Simulation summary

As measured, GaP0.5As0.5 (alloy, F-43m) has a thermal conductivity of 0.14 W/(cm K) (polycrystal, 273 K, Te-, Se- or Si-doped, n = 2-4e18 cm-3).
Task: estimate the DFT-r2SCAN result for CuPt-ordered Ga2AsP.
Answer: softest optical mode frequency at q = 0 (negative if unstable) 73.93 1/cm, directionally averaged lattice thermal conductivity κL at 300 K 42.14 W m⁻¹ K⁻¹, lattice thermal conductivity κ⊥ (normal to c) at 300 K 43.42 W m⁻¹ K⁻¹, c-axis lattice thermal conductivity at 300 K 39.58 W m⁻¹ K⁻¹ and mean phonon thermal conductivity κph at 300 K, excluding phonon-isotope scattering 43.39 W m⁻¹ K⁻¹

Q: What does DFT-r2SCAN give for TiAl3-type Pd3In in I4/mmm (+2.25% uniaxial strain along [110], other dimensions held)?
A: The softest optical mode frequency at q = 0 (negative if unstable) is 124.2 1/cm.

Q: What does DFT-HSE06 give for SrPt3In2 in P6/mmm (on the lattice of SrPt3Al2)?
A: The softest optical mode frequency at q = 0 (negative if unstable) is 15.38 1/cm.

Task: estimate the PET-OMat-S (machine-learned potential) result for RuPt3Ni2 in P3m1 (same cell size and shape as RuCo3Ni2).
Answer: softest optical mode frequency at q = 0 (negative if unstable) 60.25 1/cm